First-principles data

At the OFR2 level, GeC in R-3m (+1.5% biaxial strain in the (10-10) plane) shows a volume of 13 Å³/atom.
At the Stillinger-Weber (force field) level, ordered CdS0.25Se0.25Te0.5 in No. 160 shows a modulus of rigidity (Hill average) of 25.09 GPa, a VRH-averaged elastic modulus E of 64.14 GPa, a c11 of 81.96 GPa, a c12 of 31.10 GPa, a c13 of 29.36 GPa and a c33 of 90.28 GPa.
According to PET-OMat-S (machine-learned potential), Ti2P2TeSe in Imm2 has a lowest q = 0 optical phonon frequency ν_opt (minus sign if imaginary) of 113.9 cm⁻¹.
According to GGA-PBEsol, Fe3Ga in No. 71 (+1% axial strain in the [010] direction) has a net spin moment of 1.6 Bohr magnetons per atom.
According to rMS-RPBEl, CoAuSn4 in No. 123 has a volume of 22 Å³/atom.
At the r2SCAN+D3(BJ) level, ZrAs2O6F2 in P-3m1 (at 8 GPa) shows a volume of 12 Å³/atom.
At the PET-OMat-S (machine-learned potential) level, CdInAlSe3Te in P1 (remark: without LO-TO splitting) shows an ω_max(Γ) of 341 cm⁻¹.
According to r2SCAN meta-GGA, ScCdNi4 in No. 216 (+1% axial strain in the [001] direction) has a density of states N(E) averaged over approximately EF ± 0.2 eV of 0.627 states/eV per atom, an E_strain of 0.691 meV atom⁻¹ and a uniaxial stress σ (positive in tension) of 1.669 GPa.
At the r2SCAN meta-GGA level, ZrTiAu in No. 107 shows an avg. Fermi velocity vF of 3.608 10⁵ m/s, an orientationally averaged unscreened plasma frequency of 3.310 eV, a free-carrier plasma energy in the ab plane of 3.501 eV, a c-axis Drude plasma frequency of 2.891 eV, a ⟨ρλ⟩ (orientational average) of 21.06 10⁻¹⁶ Ω m² and an ab-plane ρ × λ of 19.18 10⁻¹⁶ Ω m².
According to SevenNet-0 (machine-learned potential), WNi3Mg2 in No. 123 (remark: doubtful: it relaxed to a cell whose proportions differ from the given one's by over 8%) has a lowest q = 0 optical phonon frequency ν_opt (minus sign if imaginary) of 81.80 cm⁻¹.
At the HSE06 hybrid DFT level, Au3TaTe4 in No. 215 shows a calculated Eg (direct) of 1.994 eV.
According to PET-MAD-S 1.6 (machine-learned potential), ordered RbLi2P0.5Sb0.5 in No. 25 has a K0 of 18 GPa.
At the vdW-DF2 level, ordered Ga0.25Al0.75Sb0.5As0.5 in No. 25 shows a volume of 29 Å³/atom.
According to r2SCAN meta-GGA, SrGa2B2O7 in No. 155 has an electron band mass of 0.55 m_0.
At the DFT-LDA level, ordered Mg0.2Cd0.8Se in No. 160 ((0001) plane strained biaxially by +1.2%) (remark: doubtful: the cell isn't fully relaxed) shows a volume of 28 Å³/atom.
At the r2SCAN meta-GGA level, B3P2Sb in No. 156 shows an enthalpy of formation of -0.1 eV/atom.
At the optB86b-vdW level, HfPS in P4/nmm shows a density of states N(E) averaged over approximately EF ± 0.2 eV of 0.281 states/eV per atom, a modulus of rigidity (Hill average) of 57.37 GPa, a VRH-averaged elastic modulus E of 150.2 GPa, a c11 of 178.6 GPa, a c12 of 107.4 GPa and a c13 of 101.3 GPa.
At the DD-RSH-CAM level, HgGeF6 in No. 148 shows a calculated band gap of 8.6 eV.
At the GGA-PBEsol level, Ga7P2As5 in No. 160 shows a lowest q = 0 optical phonon frequency ν_opt (minus sign if imaginary) of 35.88 cm⁻¹.
According to GW (G₀W₀@r2SCAN), ordered Cs0.5Rb0.5Na2CuS2 in No. 65 has a calculated band gap of 3.6 eV.
According to GGA-PBEsol, CaLaZnIn in Imm2 has a volume of 27 Å³/atom.
At the GGA-PBEsol level, InCu in No. 194 (under 5 GPa) shows a volume of 17 Å³/atom.
According to GGA-PBEsol, Hg4STeSe2 in Cm has a volume of 29 Å³/atom.
According to r2SCAN+SOC, CaScSb in P4/nmm has a volume of 27 Å³/atom.
According to DFT-LDA, Mg2Zn4SbAs3 in Cm (remark: doubtful: it includes the strain energy of another functional's geometry) has an enthalpy of formation of -0.2 eV/atom.
At the GGA-PBEsol level, Mg3VRh4 in No. 123 shows a density of states N(E) averaged over approximately EF ± 0.2 eV of 0.317 states/eV per atom, a modulus of rigidity (Hill average) of 75.87 GPa, a VRH-averaged elastic modulus E of 195.9 GPa, a c11 of 274.1 GPa, a c12 of 94.31 GPa and a c13 of 113.5 GPa.
At the MACE-MPA-0 (machine-learned potential) level, GeNi3Si2 in P4mm shows an enthalpy of formation of -0.2 eV/atom.
According to PET-OMAD-S (machine-learned potential), Mg4GaSn in No. 123 has a lowest q = 0 optical phonon frequency ν_opt (minus sign if imaginary) of 80.01 cm⁻¹.
According to HSE06+BSE, AlB2N3 in P-4m2 (+1.5% biaxial strain in the (001) plane, other dimensions held) has a n_BSE(589 nm) of 2.200.
According to PET-OMAD-S (machine-learned potential), Mg4RhCd in No. 123 (remark: doubtful: it relaxed to a cell whose proportions differ from the given one's by over 8%) has a volume of 18 Å³/atom.
At the WC level, D023 Pd3In shows a calculated band gap of 0.0 eV.
At the r2SCAN meta-GGA level, CdCu2GeTeSe3 in No. 8 (remark: without LO-TO splitting) shows an ω_max(Γ) of 254 cm⁻¹.